Simulation summary

Compound, Space group, System, experiment, Theory, Remark, Vacuum work function [eV]
B2 ScAl, Pm-3m, "(110) slab, 21.3 Å film", -, WC, -, 3.7
Te2 Zr1, P-3m1, "two-dimensional crystal, 3 layers", -, LDA, -, 5.2
MnCoP, Pnma, "(010) surface, 3.4 Å film", -, PBEsol, -, 4.6
B20 PtAl, P213, "(110) surface, 10.3 Å film", -, PBEsol, -, 4.6
C2 Si1 W1, R3m, "(11-20) slab, 9.3 Å film", -, WC, -, 4.7
rock-salt TiN, Fm-3m, "(001) surface, 6.3 Å film", TiN (Fm-3m): work function = 4.5 eV (approximate value), PBEsol, -, 2.9
Pb1 Sb2 Sn1, R3m, "(11-20) slab, 8.3 Å film", -, LDA, -, 4.1
ThSb, -, "(001) film, about 13 Å thick, with Sn for the outermost Sb", -, PBEsol, -, 4.0
C1 Ta1, -, "film, in (001) orientation,, about 11 Å thick, with Zr for the outermost Ta", -, PBE, -, 3.0
Ge1 Mo1 Si3 W1, Amm2, "(010) slab, 9.1 Å film", -, PBE, -, 4.4
Li1 Ni1 O2, I41/amd, "(001) slab, 8.3 Å film", -, PBEsol, -, 5.0
Hf1 S1 Se1, -, "iodine incorporated on the sulfur sublattice (I_S) in a sheet, 25% I", -, PBEsol, doubtful, 4.6
HfZrSi2, -, "(001) film, about 12 Å thick (on the ordered crystal's own axes), with Sc for the outermost Zr", -, PBE, -, 3.1
Ge6 Nb1 Ta2, -, "film, in (001) orientation,, about 14 Å thick ({0001} on the underlying hexagonal axes), with Ti for the outermost Ta", -, optB86b-vdW, -, 4.3
Al1 Co1 Cu1, F-43m, "(110) slab, 7.7 Å film", -, PBEsol, -, 4.5
t-Te, -, "(0001) slab, 4.0 Å film", "Te (P3121): work function = 4.7 eV (polycrystal, preferred literature value)", HSE06, -, 4.3
Si2 V1, -, "film, in (0001) orientation,, about 8 Å thick, with Nb for the outermost V", -, revPBE, -, 3.6
Ag1 Li2 Pd1, Fm-3m, "(110) slab, 4.2 Å film", -, PBE, -, 3.3
Ge1 Hf1 Si3 Ti1, C2, "(100) slab, 4.3 Å film", -, r2SCAN, -, 4.1
Fe4 Ni1, C2/m, "(100) slab, 5.7 Å film", -, PBEsol, -, 4.2
N3 Ta1 W2, P-62c, "(10-10) slab, 8.7 Å film", -, PBE, -, 4.4
Bi3 Sb1 Se6, -, "neutral bismuth-site vacancy (V_Bi) (site 2 of 3) in a sheet, 20-atom cell", -, LDA, doubtful, 6.3
Sb1 Sc1, -, "film, in (001) orientation,, about 12 Å thick, with Al for the outermost Sc", -, PBEsol, -, 5.1
Co1 Fe3 Ni1 Pd1, Amm2, "(010) slab, 3.6 Å film", -, AM05, -, 4.3
tetragonal WSi2, I4/mmm, "(001) slab, 15.7 Å film", WSi2 (I4/mmm): work function = 4.62 eV, PBE, -, 4.5
L12 ZrIr3, -, "(111) slab, 13.8 Å film", -, BLYP, -, 4.0
TiSi, Cmmm, "(010) surface, 12.4 Å film", -, PBEsol, -, 3.7
α-MoSi2, -, "(001) slab, 3.9 Å film", MoSi2 (I4/mmm): work function = 4.73 eV, PBEsol, -, 4.4
HfTiNbN3, I4mm, "(110) surface, 4.4 Å film", -, RPBE, -, 2.1
LiFeF4, Cmmm, "(100) surface, 9.7 Å film", -, PBE, not the ground state, 8.0
Ca2 P1, R-3m, "(10-11) slab, 3.5 Å film", -, r2SCAN, -, 3.0
C2 Ta1 Zr1, P4/mmm, "(110) slab, 4.6 Å film", -, PBEsol, -, 3.1